Ti5Rh6Au (Immm, #71) | DFT-r2SCAN | EFG tensor eigenvalue V_zz for Au -4.41 ×10²¹ V/m² | Au quadrupolar asymmetry parameter η_Q 0.63 | Au quadrupolar coupling magnitude 58.4 MHz | Au NQR frequency ν_NQR (highest line) 31.0 MHz
double perovskite Sr2YTaO6, W_{Ta} center | r2SCAN with HSE06 band edges (remark: further charges may be stable) | (+/0) level relative to the valence band maximum 4.21 eV | donor ionization energy (+/0) 1.27 eV | acceptor ionization energy (0/-) 4.70 eV | (0/-) level's depth below the conduction band minimum 0.78 eV | (-/2-) level relative to the valence band maximum 5.22 eV | (-/2-) level's depth below the conduction band minimum 0.25 eV
RbCuAuCl6 (P1, #1), Au-197 Moessbauer spectrometry | r2SCAN+rVV10 | ΔE_Q(Au) 0.35 mm/s | EFG tensor eigenvalue V_zz for Au 3.20 ×10²¹ V/m² | Au quadrupolar asymmetry parameter η_Q 0.47
TaCuAu (P-6m2, #187) | DFT-r2SCAN | EFG tensor eigenvalue V_zz for Au 13.9 ×10²¹ V/m² | Au quadrupolar asymmetry parameter η_Q 0.00 | Au quadrupolar coupling magnitude 184 MHz | Au NQR frequency ν_NQR (highest line) 92.1 MHz
ScHfFeIr (F-43m) | DFT-r2SCAN | mean spins by Hirshfeld partitioning (Fe) 1.21 μB
CeCu2Al5 (Immm, #71) | DFT-r2SCAN | reflectivity at 450 nm 61 % | reflectivity at 550 nm 63 % | reflectivity at 633 nm 60 % | reflectivity at 650 nm 60 %
Cd4OS3 (Pmn2_1, #31) | DFT-r2SCAN (remark: signs depend on the cell's orientation) | second-order NLO tensor element d32 0.13 pm/V | second-order NLO tensor element d31 -0.01 pm/V
Mn2RhIr (I4/mmm, #139) | DFT-r2SCAN | EFG tensor eigenvalue V_zz for Ir 8.75 ×10²¹ V/m² | Ir quadrupolar asymmetry parameter η_Q 0.00 | Ir quadrupolar coupling magnitude 173 MHz | Ir NQR frequency ν_NQR (highest line) 86.3 MHz
Ag3Bi3MnSe8 (R-3m) | r2SCAN + SOC | MAE per unit volume -0.028 MJ/m³ | MAE -0.064 meV per magnetic atom
cuprite Cu2O(110) on top of cubic PbSe(110) | r2SCAN+rVV10 with HSE06 band edges (remark: this method missed its lab check) | conduction-band edge of Cu2O above that of PbSe 1.59 eV
AuSbO4 (Cmmm, #65), Au-197 Moessbauer spectrometry | r2SCAN+rVV10 | ΔE_Q(Au) -3.08 mm/s | EFG tensor eigenvalue V_zz for Au -27.4 ×10²¹ V/m² | Au quadrupolar asymmetry parameter η_Q 0.61
Zr2AgAu (P4mm, #99), Au-197 Moessbauer spectrometry | DFT-r2SCAN | ΔE_Q(Au) -1.90 mm/s | EFG tensor eigenvalue V_zz for Au -17.9 ×10²¹ V/m² | Au quadrupolar asymmetry parameter η_Q 0.00
MgCuAs (P4/nmm, #129) | GW (G₀W₀@HSE06) | calculated direct band gap 0.52 eV | Z_VBM 0.74 | QP renormalization factor Z_CBM 0.75 | calculated band gap including spin-orbit coupling 0.37 eV | calculated E_g^dir (with SOC) 0.46 eV
Rb2MnPu2Se6 (C2/m, #12) | r2SCAN+rVV10 | number of electrons in occupied 4p states per Rb atom 6.0 | band center ε_4p − E_VBM of occupied Rb states -11.07 eV | number of electrons in occupied 3d states per Mn atom 5.3 | band center ε_3d − E_VBM of occupied Mn states -3.01 eV | number of electrons in occupied 6d states per Pu atom 2.3 | number of electrons in occupied 5f states per Pu atom 5.1
SrPd3AuIn (P-6m2, #187) | DFT-r2SCAN | Pd quadrupolar asymmetry parameter η_Q 0.03
YAgAu2Al2 (P-3m1, #164) | DFT-r2SCAN | EFG tensor eigenvalue V_zz for Ag -0.22 ×10²¹ V/m² | EFG tensor eigenvalue V_zz for Au 10.8 ×10²¹ V/m² | Au quadrupolar asymmetry parameter η_Q 0.00
Cs2La10Os2Br17 (C2/m, #12) | r2SCAN+rVV10 | ΔE_f -1.86 eV/atom
Sr2NiAu (Amm2, #38), Au-197 Moessbauer spectrometry | DFT-r2SCAN | ΔE_Q(Au) 2.08 mm/s | EFG tensor eigenvalue V_zz for Au 17.7 ×10²¹ V/m² | Au quadrupolar asymmetry parameter η_Q 0.83
CsIrZnH6 (P312), 193Ir Mössbauer spectrum | DFT-r2SCAN | ΔE_Q(Ir) 0.41 mm/s | EFG tensor eigenvalue V_zz for Ir 2.67 ×10²¹ V/m² | Ir quadrupolar asymmetry parameter η_Q 0.00
Ge/Si0.875Sn0.125 interface on Ge(001) | HSE06 + SOC (remark: the electron barrier from the first layer into the second missed its lab check) | valence-band edge of Ge above that of Si0.875Sn0.125 0.464 eV | calculated band gap of Si0.875Sn0.125 0.733 eV
Cu2CdGeTe2S2 (C2, #5) | DFT-r2SCAN | square root of the a-axis mean-square displacement of Cu at 298 K 0.131 Å | b-axis RMS displacement of Cu at 298 K 0.131 Å | root-mean-square displacement of copper along the c axis at 298 K 0.132 Å | square root of the a-axis mean-square displacement of Cd at 298 K 0.131 Å | b-axis RMS displacement of Cd at 298 K 0.124 Å | root-mean-square displacement of cadmium along the c axis at 298 K 0.123 Å
MgAuZnGa (R3m, #160) | DFT-r2SCAN | Au quadrupolar coupling magnitude 266 MHz | Au NQR frequency ν_NQR (highest line) 133 MHz
RuIrPd2 (R3m, #160) | DFT-r2SCAN | Ir quadrupolar coupling magnitude 131 MHz | Ir NQR frequency ν_NQR (highest line) 65.6 MHz
C10H6N2O4 (P-1, #2), S_{O} center, Wyckoff 2i, x = 0.29, y = 0.43, z = 0.92, at equilibrium with the decomposition phases | r2SCAN+rVV10 with HSE06 band edges | midgap formation energy -0.09 eV